Calculated properties

## gas-phase dissociative electron attachment e⁻ + W(CO)5(thf) → W(CO)4(thf)⁻ + CO, thf: tetrahydrofuran
r²SCAN-D4//ωB97X-D3(BJ) results
remark: not checked against measurements
0 K thermochemical threshold energy: 0.53 eV

## ZrC (zirconium carbide) (Fm-3m, #225), vacancy-assisted Bi migration, substitutional on the Zr site, paired with V_Zr
r2SCAN results
Q_Bader(Bi), lowest-energy state: 0.58 e
magnetic moment of the bismuth atom in the minimum-energy configuration: 0 Bohr magnetons
defect relaxation volume in the ground state: 1.3 Å3
closest Bi-C contact in the lowest-energy structure: 2.49 angstrom

## galena (PbS) (Fm-3m), Pd on Pb's site
r²SCAN+rVV10 with HSE06 band edges results
remark: this method missed its lab check on levels
zero-phonon transition energy for hole capture by the q = -1 defect: 0.46 eV

## V_N–F complex near the Si3N4/polar GaN interface, interface 1 between GaN (Ga face, (0001)) and amorphous Si3N4, 3.4 Å into the Si3N4
HISS results
remark: one site in one model; the same calculation in HSE06 missed its lab check
thermodynamic charge-state transition energy (+2/0) from the valence band top of GaN: 2.52 eV

## adsorbed NH2 on Cu(100) with a c(2×2) Cl overlayer at 0.5 ML coverage in four-fold hollow sites, molecularly adsorbed at 0.99 per nm²
rev-vdW-DF2 results
remark: not checked against measurements; a bond of the surface opens
energy of adsorption, negative when adsorption is favorable: -1.40 eV

## second transition state in the aqueous cleavage of the Si-O bond of Si(CH3)(OH)2-OSiH3 (a cluster model of a low-k organosilicate) by F⁻, no further explicit waters, etchant at 1 mol/L, associative path; at this point: Si-O breaks
B3LYP-D4/C-PCM results
Si–O(leaving group) distance: 2.443 angstrom
magnitude of the unstable-mode frequency: 140 cm^-1

## gas-phase protolysis Rh(C2H4)2(acac) + PH3 → Rh(C2H4)2(PH2) + Hacac, Hacac: acetylacetone (enol), acac: acetylacetonate
ωB97M-V//ωB97X-D3(BJ) results
remark: this method missed its lab check on activation energies; the saddle lies below the separated products
ΔH‡(298 K) relative to separated reactants on the singlet surface: 85.3 kJ mol⁻¹

## surface-fluorinated α-Al2O3(0001), 10.2 F nm⁻², ligand transfer F* + SiCl3(CH3) → Cl* + SiFCl2(CH3), which hands Cl to a top Al atom (originally bonded to 2 O and 2 F), 1.37 nm² supercell
r²SCAN+rVV10 results
remark: the starting site has a lower form
Bader charge of the reacting Al atom in the activated complex: 2.59 e
Bader charge of the reacting F atom in the activated complex: -0.91 e
Bader charge of the reacting Si atom in the activated complex: 2.95 e
Bader charge of the reacting Cl atom in the activated complex: -0.75 e

## TaSi2 (tantalum disilicide) (P6_222, #180), V_Ta–S complex, S with 5 Si and 1 Ta neighbors
r2SCAN results
Bader charge on S: -1.40 e
S Bader volume: 17.4 Å3

## otherwise adsorbate-free InN(11-20) surface, reaction H2(g) + CH3* → H* + CH4(g) (exchange with a surface group; the molecule's H atom bonds to the surface group's C atom, and the rest of the molecule stays on the surface) at a surface In atom, H* on an N next to the site, 1.40 nm² cell
rev-vdW-DF2//r²SCAN+rVV10 results
remark: not checked against measurements
forward reaction barrier from the adsorbed state: 1.18 eV
ΔE_TS with reactants at infinite separation as reference: 1.10 eV
activation energy of the reverse reaction starting from the adsorbed products: 1.28 eV
energetic span δE, max(E_j − E_i) with state j after state i, desorption included: 1.18 eV

## h-BN (P63/mmc), B on N's site, net spin 0 μB at charge 0 and 1 μB at charge -1
HSE06 results
remark: such barriers missed their lab check, and real ones can be far lower
Marcus electron-capture barrier, q = 0: 2.08 eV

## monoclinic HfO2 (P21/c), Ir on Hf's site, charge 0, spin 1/2, about C1 symmetry, nucleus: Ir with 6 O at 1.94 to 2.13 Å, part of the defect and with the most spin
HSE06 results
remark: transition-metal guests' couplings missed their lab check; much of the isotropic part may be the PAW potential's error; the PAW potential made test molecules' isotropic parts too large; the orbital term is left out, and may be large; the isotropic part lacks core polarization; in a test radical the isotropic part was over 25% off the all-electron value
smallest-magnitude principal value of the ¹⁹³Ir hyperfine tensor: -18.5 MHz
principal ¹⁹³Ir hyperfine coupling constant (second largest in magnitude): -56.6 MHz
principal ¹⁹³Ir hyperfine coupling constant (largest in magnitude): -97.2 MHz